First-principles data

At the r²SCAN+rVV10 level, SrCeBr6 (strontium cerium bromide) [C2/c] shows a hole mass 12° off the c-axis of 2.1 m0, a hole effective mass at 12 degrees from the direction perpendicular to the bc plane of 12 m0 and an effective mass of holes in the b direction of 23 m0.
At the HSE06 level, NaTl3Cl6 [P21/c] shows a calculated bandgap of 2.74 eV.
At the r2SCAN level, intermetallic Mn5Co4Ru [P4/mmm] shows an interband ε2 at 0.5 eV of 81, an interband ε2 at 0.75 eV of 49, an interband ε2 at 1 eV of 33, an interband ε2 at 1.25 eV of 22, an interband ε2 at 1.5 eV of 18 and an interband ε2 at 2 eV of 18.
According to r²SCAN+rVV10, CuGaTe2 (copper gallium telluride) [R3m] has a ρλ along the worst axis of 128 ×10⁻¹⁶ Ω m².
According to r2SCAN, intermetallic Ta14NbRh [Cmmm] has a mean Bader basin volume V_Bader of Ta of 17.6 Å3, a mean Bader basin volume V_Bader of Nb of 16.4 Å3 and a mean Bader basin volume V_Bader of Rh of 20.6 Å3.
At the r2SCAN level, AlCrSe3 (aluminum chromium selenide) [Pnma] shows an electron occupation of the 3p subshell per aluminum atom of 1.7, an electron occupation of the 3d subshell per chromium atom of 4.7, a mean energy of the filled chromium 3d states measured from the valence band edge of -1.82 eV, an electron occupation of the 4p subshell per selenium atom of 4.6 and a mean energy of the filled selenium 4p states measured from the valence band edge of -2.41 eV.
At the r2SCAN level, Ga(SeH)Se [Pna21] shows an electron effective mass along the b axis of 0.33 m0, an electron effective mass me* along the a direction of 0.33 m0 and a me* along c of 0.47 m0.
At the r²SCAN+rVV10 level, RaPbF4 [P4/nmm] shows a calculated bandgap of 4.58 eV.